* FrPu2Cl6 in C2/m: r2SCAN+rVV10 electron effective mass m* 22.00 mₑ
* Sr2Au4Sn3Ge in P-4m2: r²SCAN CIELAB lightness L* 79, a* 0.00, CIELAB b* 9, CIELAB chroma C* 9
* CaY2S3 in P-3m1: r²SCAN average Bader volume per Ca atom 13.1 Å³, average Bader volume per Y atom 15.4 Å³, average Bader volume per S atom 28.7 Å³
* ZrIr2In7 in I4/mmm: r²SCAN shear elastic modulus 44.4 GPa, Young's modulus 117 GPa, Poisson ratio 0.31, volumetric mass density 9.78 g cm⁻³, bulk modulus of elasticity 103 GPa, universal anisotropy factor A_U 0.06
* RaSrSe2 in R-3m: r2SCAN+rVV10 calculated smallest direct band-gap energy E_g,dir 2.78 eV, calculated band gap including spin-orbit coupling 2.33 eV
* Ho2Ni3Si5 in Ibam: r²SCAN Im ε_inter at ħω = 3 eV 16, Im ε_inter at ħω = 5 eV 11
* Mg3Cu5 in P4/mmm: r²SCAN mean atoms-in-molecules (AIM) charge on Mg 1.56 e, mean atoms-in-molecules (AIM) charge on Cu -0.94 e
* Y6CP2Se3 in C2/m: r²SCAN mean atoms-in-molecules (AIM) charge on Y 1.80 e, mean atoms-in-molecules (AIM) charge on C -2.37 e, mean atoms-in-molecules (AIM) charge on P -2.00 e, mean atoms-in-molecules (AIM) charge on Se -1.48 e
* Ag3Bi3SnS8 in R-3m: r²SCAN C11 105 GPa, C12 44.7 GPa, C13 42.1 GPa, C33 74.2 GPa, C44 13.4 GPa, C14 -0.1 GPa
* Mg16CoAl12 in Cm: r²SCAN N_3d(E_F) of Co in states/(eV·Co atom) 1.20, N_3p(E_F) of Al in states/(eV·Al atom) 0.30
* WPd4Ag in Pmmm: r²SCAN real part of the relative permittivity at 633 nm -4.9, absorptive part ε_2 of the complex permittivity for 633 nm light 29
* NaSnSb in P63mc: r2SCAN+rVV10 intraband plasma frequency 0.32 eV, root-mean-square Fermi velocity 2.47 ×10⁵ m/s, min. plasma freq. 0.27 eV, highest plasma frequency ω_p in any direction 0.39 eV, electrical resistivity times electron mean free path (ρ·λ) for transport along the best axis 928 ×10⁻¹⁶ Ω m²
* FrAgGeF6 in P312: HSE06 calculated band-gap energy 4.97 eV
* LaY2In2 in Cmcm: r²SCAN formation energy per atom -0.48 eV atom⁻¹
* Sr3YRhO6 in R-3c: GW (G0W0@r2SCAN) calculated band-gap energy 4.26 eV
* KThReN4 in P21/m: r²SCAN density-of-states mass of conduction electrons 1.7 mₑ, effective density of states in the conduction band at 300 K 5.4e+19 per cm³, energy distance from the lowest conduction band to the next 0.25 eV, effective hole mass 7.7 mₑ, hole DOS effective mass 15 mₑ, effective valence band density of states (300 K) 1.5e+21 per cm³
* Ba2Pd5Sn4 in Fmmm: r²SCAN σ_abs/V for a small spherical nanoparticle in water at λ = 400–700 nm 23 μm²/μm³, σ_abs/V for a small spherical nanoparticle in water at λ = 700–1350 nm 8.3 μm²/μm³
* Y2FeIr4B4 in Fmmm: r²SCAN mean atoms-in-molecules (AIM) charge on Y 1.80 e, mean atoms-in-molecules (AIM) charge on Fe -0.03 e, mean atoms-in-molecules (AIM) charge on Ir -0.79 e, mean atoms-in-molecules (AIM) charge on B -0.10 e
* Rh3Sn4 in C2/m: r²SCAN D(E_F) with spin-orbit interaction 0.46 per eV per atom
* ordered YIr2Ga1.5Al0.5 in P-4m2, 193Ir Mössbauer effect: r²SCAN ⟨δ⟩ relative to Ir metal 0.61 mm/s
* CaIrAs in I41md: r²SCAN formation energy per atom -0.86 eV atom⁻¹
* YbYAgS3 in C2/m: r²SCAN first-neighbor distance r(Ag–S) 2.46 angstrom, first-neighbor distance r(Y–S) 2.73 angstrom, first-neighbor distance r(Yb–S) 2.91 angstrom
* PdBi3 in Im-3: r2SCAN+rVV10 C11 111 GPa, C12 47.9 GPa, C44 16.8 GPa
* ordered Cs0.5Rb1.5Se in Pmc21: r2SCAN+rVV10 V_zz(Cs) 6.12 ×10²¹ V/m², cesium electric field gradient (EFG) asymmetry parameter 0.30, absolute value of the nuclear quadrupole coupling constant of cesium 0.508 MHz, highest ν_NQR(Cs) 0.108 MHz